compound & system & theory & remark & result \\
\hline
reaction Ir(EtCp)(cod)* → Ir(cyclo[C(CHCH3)CHCHCHCH])(cod)* + H* on Si-terminated IrSi(011) (axes b < a < c) & cod: 1,5-cyclooctadiene & harmonic transition-state theory on RPBE//rev-vdW-DF2 & the barrier may be too low, as DFT didn't follow the whole path; the barrier may be far too high, as the path may not begin at the reactant's lowest pose; the reactant is unbound in this method, so this means little & log10(k$_{f}$/s⁻¹) at 200 °C 10.7; log10(k$_{f}$/s⁻¹) at 300 °C 11.1; log10(k$_{f}$/s⁻¹) at 400 °C 11.3 \\
slab model of the monoclinic Hf$_{0.5}$Zr$_{0.5}$O$_{2}$ (-101) surface (P21/c, free-standing, 8 cation layers) & alternating Hf and Zr planes, 1 H$_{2}$O adsorbed per 35 Å² cell on each surface & r2SCAN+rVV10 & not checked against measurements & diagonal component of the surface stress tensor along the 5.21 Å cell edge (tension positive) 0.35 N/m; surface stress σ$_{s}$ perpendicular to the 5.21 Å cell vector (negative if compressive) 2.12 N/m; shear surface stress along the 5.21 Å cell edge (absolute value) 0.00 N/m \\